DFT results

[ωB97M-V//r2SCAN+rVV10] amorphous SiO2 with 4.1 OH per nm², reaction O-H* + HfCp(OMe)3 → O-Hf(OMe)3* + CpH (HfCp(OMe)3 = (cyclopentadienyl)trimethoxohafnium), 1.45 nm² cell (remark: r2SCAN+rVV10 missed its lab check on barriers; one patch of a glass that a learned potential made; the adsorbed and transition states count from slightly different forms of the surface; the reference surface relaxed to a lower form; the slab has a lower form): activation barrier (from the adsorbed state) = 1.15 eV
[r2SCAN+rVV10] Si(100)-(2×1):F with one F per dimer atom, etch step (*Si)2(*SiF)SiF + H2O(g) → (*Si)2(*SiF)Si(OH) + HF(g) (H2O replacing F), 1.18 nm² supercell (remark: this method missed its lab check on barriers): activation barrier (from the adsorbed state) = 1.14 eV, transition-state energy (relative to the separated reactants) = 0.54 eV, reverse barrier (from the adsorbed products) = 0.82 eV